GAM predicts that a (0 1 0) slab of monoclinic Sn2AgNi3Sb (space group Cm) (thickness t = 8.2 Å) has a computed band gap of 0.00 eV.
HSE06 gives In2GaAlS6 (space group C2/c) a volume of 23.4 Å³ per atom.
r²SCAN+rVV10 gives neutral W_Te (site 4 of 4) in trigonal WNb2Se2Te4 (space group P3m1) (calculated in a cell of 36 atoms) a mean outward shift of the defect site's first shell of neighbours of -0.224 Å and a largest shift of a host atom of 0.224 Å.
vdW-DF-cx gives La substituting for Mo in 2H-MoTe2 (space group P63/mmc) (1 in 8) (remark: doubtful: the moment doesn't fit the electron count, so bands are partly filled on this k-mesh) a net spin moment of the cell of 2.231 μB and a largest spin moment on one atom of 0.376 μB.
N12 predicts that Ge_Ga in cubic Ga2Sc6N (space group Fm-3m) (site fraction 1/8) has a density of states within about 0.4 eV of the Fermi level of 0.873 states/eV per atom.
r2SCAN predicts that Ag_Ti in L12 Al3Ti (site fraction 1/8) has a substitution energy of 2.22 eV.
r2SCAN predicts that a (1 1 0) slab of tetragonal Cu2Nb (space group I4/mmm) (thickness t = 9.6 Å) has a computed band gap of 0.00 eV.
HSE06 predicts that monoclinic AsNbO4 (space group P21) has a lattice constant a of 5.782 Å, a lattice constant b of 5.534 Å and a lattice constant c of 7.011 Å.
SevenNet-0 (machine-learned potential) predicts that O substituting for N (next to 2 Ta, 3 Ti and 1 Zr) in ZrTi2TaN4 (space group P2/m) (1 in 16) has a substitution energy of -1.14 eV.
HSE06+D3 predicts that a nanosheet of rhombohedral SiSbSe3 (space group R-3) (1-layer) has a cleavage energy of 0.20 J/m².
PBEsol gives Al_As (next to 3 Pd and 6 Y) in trigonal PdYAs (space group P31m) (site fraction 1/9) a computed gap between filled and empty levels of 0.000 eV.
PBEsol predicts that a (1 1 0) slab of orthorhombic Co3MnB2 (space group Fmm2) (thickness t = 5.4 Å) has a surface energy of 3.05 J/m².
PBEsol predicts that a (001) film of Ni3P (about 10 Å thick, with Pt for the outermost Ni) has a density of states within about 0.2 eV of the Fermi level of 0.494 states/eV per atom.
BLYP predicts that Zr2WGe2 (space group P4/mbm) (remark: doubtful: it includes the strain energy of another functional's geometry) has a formation energy of -0.40 eV per atom.
WC predicts that orthorhombic La4Ba4Sb3As (space group Amm2) (remark: doubtful: it includes the strain energy of another functional's geometry) has an energy of mixing from BaLaSb and BaLaAs in the I4/mmm structure of 7.522 meV/atom.
LDA predicts that the (100) surface of Sn2Te5 (space group C2/m) (5.8 Å film) (remark: doubtful: it includes the strain energy of another functional's geometry) has a surface energy of 0.19 J/m².